First-principles data

At the rVV10 level, a neutral Te vacancy (site 2 of 4) in W3MoSe4Te4 (Pm) (24-atom cell) shows a net spin moment of the cell of 0.100 μB and a largest spin moment on one atom of 0.011 μB.